Calculated properties

monoclinic gallium oxide, Ni substituting for Ga (NiGa), charge 0, spin 1/2, on the Ga site with 6 O at a mean 2.00 Å, about C1 symmetry, nucleus: O with 3 Ga at 1.88 to 2.12 Å and 1 Ni at 1.97 Å, 1.97 Å from the atom with the most spin
functional: HSE06
p-orbital spin population in the atom's PAW sphere: -0.006 electrons